| formula | case | theory | remark | Voronoi atomic spin population ρ [electrons] |
|---|---|---|---|---|
| silicon-I | lattice vacancy next to antimony at a substitutional site, charge -2, spin 1/2, about D3d symmetry, nucleus: Si with 4 Si at 2.36 to 2.39 Å, 2.39 Å from the atom with the most spin, mean of 6 alike | r2SCAN on HSE06 geometries | probably depends on the cell's size; sensitive to the k-mesh | 0.021 |